DFT results

Task: estimate the the study of a defect in DD-RSH-CAM (with r2SCAN+rVV10's lattice and size correction) result for the hydrogen interstitial (H_i) in trigonal CdAs2O6 (#162).
Answer: DD-RSH-CAM defect formation energy of the +1 hydrogen interstitial at the valence band edge (relative to gaseous H2) -3.73 eV

Task: estimate the r2SCAN+rVV10 result for the (0001) surface of rhombohedral ThCa2BrF5 (#166).
Answer: valence band maximum below the vacuum level 3.88 eV

Task: estimate the HSE06 hybrid DFT result for orthorhombic tantalum vanadium oxide TaVO5 (#63).
Answer: computed E_gap 3.68 eV

Q: What does r2SCAN meta-GGA give for the (211) surface of cubic OsSeS (#198)?
A: The surface energy is 1.60 J m-2.

Task: estimate the r2SCAN meta-GGA result for rhombohedral thallium holmium oxide TlHoO2 (#166).
Answer: formation energy -2.61 eV atom⁻¹

Q: What does r2SCAN+U+rVV10 give for monoclinic Ga2CuGe4O12 (#5) (remark: the magnetic order is undecided)?
A: The net spin moment is 0.05 μB per atom.

Task: estimate the r2SCAN+rVV10 result for rhombohedral potassium yttrium sulfide KYS2 (#166).
Answer: bulk modulus B 49 GPa

As measured, InAsO4 (phase not stated) has a formation enthalpy of -233.8 kcal/mol, or -1.69 eV/atom (298 K).
Q: What does HSE06 hybrid DFT give for InAsO4 (P3121)?
A: The formation energy is -1.40 eV atom⁻¹.

Task: estimate the a fit to the RPA's screening (on r2SCAN's bands) result for rhombohedral LaSiTe3 (#148).
Answer: inverse screening length μ 1.15 Å⁻¹

Task: estimate the r2SCAN meta-GGA result for trigonal Th2Y7C3N3F6 (#156).
Answer: shear modulus of elasticity 78 GPa and Young's modulus (Y) 196 GPa

Q: What does HSE06 hybrid DFT give for trigonal thallium indium tungsten oxide TlInWO6 (#150)?
A: The volume per atom is 12.7 Å³ per atom.

Q: What does r2SCAN meta-GGA give for the (001) surface of triclinic Ta7RuLa8O31N (#1) (remark: may be polar)?
A: The surface energy is 1.12 J m-2.

Q: What does r2SCAN meta-GGA give for the (13-1) surface of monoclinic lithium barium magnesium telluride Li2BaMgTe3 (#12)?
A: The surface energy is 0.28 J m-2.

Task: estimate the r2SCAN+U result for orthorhombic PdGe7V8O32 (#42).
Answer: volume per atom 9.6 Å³ per atom

Q: What does r2SCAN meta-GGA give for cubic Sm-Ni-In compound SmNi4In (#216)?
A: The formation energy is -0.34 eV atom⁻¹.

Q: What does r2SCAN meta-GGA give for the (10-14) surface of Ba3P2Te6 (R-3c)?
A: The surface energy is 0.25 J m-2.

Q: What does DFT-LDA give for rhombohedral calcium zirconium antimonide CaZrSb2 (#166) (compare: mixture)?
A: The LDA-calculated energy gap is 0.00 eV.

Q: What does r2SCAN meta-GGA give for the (101) surface of InO (I4/mmm)?
A: The surface energy is 0.68 J m-2.

Q: What does r2SCAN meta-GGA give for orthorhombic rubidium titanium oxide Rb2TiO3 (#64)?
A: The bulk modulus B is 35 GPa.

Task: estimate the HSE06 hybrid DFT result for cubic Mg-Nb-Ir-Zn compound MgNbIrZn (#216).
Answer: Heyd–Scuseria–Ernzerhof (HSE06) bulk modulus B 175 GPa, G_HSE06 69 GPa and Young's modulus E from the HSE06 hybrid functional 184 GPa

Task: estimate the r2SCAN, against HSE06's band edges result for a nitrogen atom occupying an oxygen lattice site (N_O) in hexagonal Sr3BO3P (#194).
Answer: dopant acceptor ionization energy E_A − E_V 1.01 eV and distance of the deepest charge transition level from the closer band edge 1.01 eV

Q: What does HSE06+MBD-FI (on r2SCAN+D4's structures) give for trigonal CdP2O6N2H6 (#147) (scheme: MBD-FI, parts: layers)?
A: The exfoliation energy at the HSE06+MBD-FI level is 111.4 meV/Å^2.

Q: What does DFT (PBEsol) give for trigonal zirconium cadmium nitride Zr36Cd18N19 (#156)?
A: The net spin moment is 0.00 μB per atom.

Task: estimate the DFT (PBEsol) result for the (10-16) surface of trigonal scandium zirconium nitride Sc5Zr5N4 (#164).
Answer: surface energy 1.50 J m-2

Q: What does r2SCAN+U give for Ca4V2O9 (P21/c)?
A: The volume per atom is 14.2 Å³ per atom.

When YCo (amorphous) is measured, the saturation moment per atom is 0.3 μB (film, 4.2 K).
Q: What does r2SCAN meta-GGA give for YCo (P63/mmc)?
A: The largest local moment is 1.60 μB, the μ_0M_s is 0.00 T, the absolute value of the spin polarization at E_F is 0.00 % and the ferromagnetic stabilization energy relative to the lowest competing magnetic order is -34 meV per magnetic atom.

Q: What does r2SCAN meta-GGA give for Pb15MoO16 (I4mm)?
A: The formation energy is -1.20 eV atom⁻¹.

Task: estimate the r2SCAN meta-GGA result for RbNi15N3 (Cmmm).
Answer: formation energy 0.04 eV atom⁻¹

Q: What does r2SCAN meta-GGA give for the (001) surface of Ti4BeGe5Sb2 (Amm2)?
A: The surface energy is 0.84 J m-2.

Task: estimate the r2SCAN meta-GGA result for orthorhombic zinc beryllium selenide ZnBeSe2 (#31).
Answer: formation energy -0.86 eV atom⁻¹

Q: What does r2SCAN+rVV10, quasi-harmonic to first order give for tetragonal lead gadolinium selenide PbGd4Se3 (#139)?
A: The α_V/3 at 300 K (r2SCAN) is 11.9 ppm/K, the r2SCAN average linear TEC in the range 300–1000 K is 12.3 ppm/K, the r2SCAN-calculated mean Grüneisen constant at 300 K is 1.65 and the thermal pressure coefficient αK_T at 300 K calculated with r²SCAN is 2.55 MPa/K.

Task: estimate the r2SCAN+rVV10 result for rhombohedral cesium hafnium telluride CsHfTe2 (#166).
Answer: bulk modulus B 40 GPa